{"compound": "bare amorphous InGaZnO4", "system": "one impact of a neutral 5 eV H atom, along the surface normal, aiming point 0.1 Å from the uppermost In atom, trajectory missing O at the top by 1.69 Å and In 1.2 Å below the top by 0.10 Å, 0 K slab, depth d > 0 below the host's highest atom, d < 0 above it", "method": "r2SCAN molecular dynamics", "remark": "one trajectory, not a mean; a learned potential made the glass", "substrate kinetic energy Ek at 12.4 fs [eV]": 0.24, "substrate kinetic energy Ek at 14.5 fs [eV]": 0.22, "substrate kinetic energy Ek at 16.6 fs [eV]": 0.19, "substrate kinetic energy Ek at 57.9 fs [eV]": 0.11}
{"compound": "initially bare TiN(100), after adding 8.4 Cl per nm²", "system": "one impact of a neutral 25 eV Ar atom, normal incidence, aimed 0.1 Å from the highest atom (Cl), path passing 0.10 Å from Cl 2.2 Å above the top and 0.10 Å from Ti at the top, slab at 0 K, depth below the host's highest atom (negative above)", "method": "r2SCAN molecular dynamics", "remark": "one trajectory, not a mean", "substrate kinetic energy Ek at 62.6 fs [eV]": 9.03, "substrate kinetic energy Ek at 85.7 fs [eV]": 7.61, "substrate kinetic energy Ek at 108.1 fs [eV]": 11.27, "substrate kinetic energy Ek at 129.8 fs [eV]": 10.93, "substrate kinetic energy Ek at 170.4 fs [eV]": 8.99, "substrate kinetic energy Ek at 294.2 fs [eV]": 7.09}
{"compound": "m-HfO2(-111) fluorinated to 18.3 F atoms/nm²", "system": "one impact of a neutral 50 eV Ar atom, incidence normal to the surface, impact site 0.1 Å from the uppermost Hf atom, passing 0.54 Å from F sitting 1.8 Å above the top and 0.10 Å from Hf sitting at the top, target at 0 K, depths relative to the host's topmost atom, positive down", "method": "r2SCAN molecular dynamics", "remark": "the total energy wasn't well conserved; one trajectory, not a mean", "substrate kinetic energy Ek at 0.8 fs [eV]": 0.00, "substrate kinetic energy Ek at 5 fs [eV]": 0.00, "substrate kinetic energy Ek at 9.2 fs [eV]": 0.04, "substrate kinetic energy Ek at 13.7 fs [eV]": 2.13, "substrate kinetic energy Ek at 16.8 fs [eV]": 10.06, "substrate kinetic energy Ek at 20.1 fs [eV]": 22.35}
{"compound": "α-cristobalite SiO2(101) with 4.9 OCH3 per nm²", "system": "one impact of a neutral 25 eV Ar atom, incident along the normal, aimed at a point 0.1 Å from the highest Si atom, on a line that passes 1.24 Å from H 1.9 Å above the top and 1.33 Å from C 0.8 Å above the top, slab at 0 K, depths below the host's highest atom, negative above it", "method": "r2SCAN molecular dynamics", "remark": "the total energy wasn't well conserved; one trajectory, not a mean", "substrate kinetic energy Ek at 1.2 fs [eV]": 0.00, "substrate kinetic energy Ek at 7.1 fs [eV]": 0.00, "substrate kinetic energy Ek at 13 fs [eV]": 0.04, "substrate kinetic energy Ek at 19 fs [eV]": 0.58, "substrate kinetic energy Ek at 25.2 fs [eV]": 2.23, "substrate kinetic energy Ek at 33 fs [eV]": 5.53}
{"compound": "rearranged form of amorphous Si3N4 with NH2 and NH", "system": "one impact of a neutral 25 eV Cl atom, incident along the normal, on a line that passes 1.12 Å from N 4.2 Å below the top and 0.41 Å from Si 5.2 Å below the top, slab at 0 K, depths below the host's highest atom, negative above it", "method": "r2SCAN molecular dynamics", "remark": "one trajectory, not a mean; a learned potential made the glass", "substrate kinetic energy Ek at 33 fs [eV]": 0.53, "substrate kinetic energy Ek at 39 fs [eV]": 1.94, "substrate kinetic energy Ek at 45.4 fs [eV]": 6.02, "substrate kinetic energy Ek at 83.6 fs [eV]": 7.73, "substrate kinetic energy Ek at 241.1 fs [eV]": 5.25, "substrate kinetic energy Ek at 362.5 fs [eV]": 3.94}